GGA-PBEsol run on AuHfTi in P4/nmm finished: resistivity ρ at 300 K = 71 uOhm cm